PuZn₃As₃ (space group R3̄, no. 148); DFT-r2SCAN; energy of formation: -0.60 eV/atom
Rb₂SnBi (space group Pbcm, no. 57); r2SCAN+rVV10; plasma frequency: 2.07 eV; rms Fermi velocity: 6.07 ×10⁵ m/s; resistivity times mean free path: 90.1 ×10⁻¹⁶ Ω m²; lowest plasma frequency: 0.48 eV; highest plasma frequency: 3.50 eV; resistivity times mean free path along best axis: 35.2 ×10⁻¹⁶ Ω m²
Cs6U5O12(AsO4)4 (space group P-1); DFT-r2SCAN; hole mass (at 24° from a): 36 m_e
Sc₂CuSi (space group Amm2, no. 38); DFT-r2SCAN; states at the Fermi level: 0.49 per eV per atom
La6Rh3Au (space group P21/m); DFT-r2SCAN; states at the Fermi level: 0.57 per eV per atom
Sc4Ni2PtZn (space group R-3m); DFT-r2SCAN; quadrupole coupling size (Zn): 2.04 MHz; highest NQR line (Zn): 0.612 MHz
La₂CoPt (space group Amm2, no. 38); DFT-r2SCAN; largest spin moment within a sphere: 1.38 μB
Ba₄BiAsCl₂ (space group P2/m, no. 10); r2SCAN + SOC; valence spin splitting: 0.00 meV; valence spin splitting coefficient α: 0.00 eV Å; conduction spin splitting: 0.00 meV; conduction spin splitting coefficient α: 0.00 eV Å